DFT results

Q: What does DFT (r2SCAN) give for a substitutional strontium impurity at the hafnium site (Sr_Hf) in ordered Hf0.5Zr0.5O2 in Pc (polar orthorhombic phase, Hf and Zr in alternate (001) planes, charge 0) (remark: such values missed their lab check)?
A: The O 1s E_B(defective) − E_B(pristine) in the initial-state picture for an atom 2.3 Å from the defect centre is -0.45 eV, the average initial-state O 1s core-level shift (CLS, binding-energy scale) from pristine bulk for 2 atoms in the shell 2.4 Å from the defect center, lower in value of the shell's 2 environments is -0.48 eV, the initial-state ΔE_B(O 1s) w.r.t. perfect crystal (one atom at r = 2.4 Å from defect center, higher-valued of 2 site types at this r) is -0.33 eV, the O 1s E_B(defective) − E_B(pristine) in the initial-state picture for an atom 2.5 Å from the defect centre is -0.58 eV, the initial-state O 1s core-level binding-energy shift relative to the perfect crystal (single atom 2.6 Å from the defect center, lower value of the 2 inequivalent sites at that distance) is -0.42 eV and the initial-state ΔE_B(O 1s) w.r.t. perfect crystal (one atom at r = 2.6 Å from defect center, higher-valued of 2 site types at this r) is 3.11 eV.